First-principles data

| crystal | system | functional | remark | log10 of the uptake rate ratio of W(110) to Si3N4 at 150 °C | log10 of the uptake rate ratio of W(110) to Si3N4 at 250 °C | log10 of the uptake rate ratio of W(110) to Si3N4 at 350 °C |
|---|---|---|---|---|---|---|
| clean W(110) vs. a-Si3N4 bearing 4.3 NH2/nm² and 4.3 NH/nm² | initial uptake of W(CO)6 with no inhibitor, precursor partial pressure 10 Pa | transition-state theory on optB88-vdW//r²SCAN+rVV10 (no better than guessing on published processes) | r2SCAN+rVV10 missed its lab check on sticking probabilities; first steps on ideal surfaces, not a film's selectivity; one patch of a glass that a learned potential made; the slab has a lower form; this approach missed its lab check on selectivity; uptake on W(110) may be too high | 12.4 | 11.0 | 9.9 |